crystal	case	theory	interatomic distance from chromium to the carbon atom of the leaving ligand in the reactant [Å]	total WMBO to the leaving ligand	relaxed force constant (1/compliance constant) of the scissile bond [N/m]	Q<sub>Bader</sub>(L), L = leaving ligand, reactant geometry [e]	electronic dissociation energy to unrelaxed fragments [kJ mol⁻¹]
gas-phase reaction Cr(C2Me2)(CO)5 → Cr(C2Me2)(CO)4 + CO	C2Me2: 2-butyne	PBE0-D3(BJ)	1.886	0.79	232	-0.23	185